Computed values

DFT (r2SCAN) gives the O–vacancy complex (O_{C}–v_{C}) in 4H-SiC [P63mc, no. 186] (C_h–C_k site pair, M(q = +2) = 0 μ_B, M(q = +1) = 1 μ_B) (remark: this method missed its lab check) a (2+/+) thermodynamic transition level above the valence band edge of 0.86 eV and a (2+/+) thermodynamic transition level below the conduction band edge of 1.75 eV.